DFT results

At the HSE06+D3 level, TaNb2Se6H3 (space group Cm, #8) shows an average bond length from Ta to its 3 closest atoms of 1.965 Å and an average bond length from Nb to its 3 closest atoms of 1.954 Å.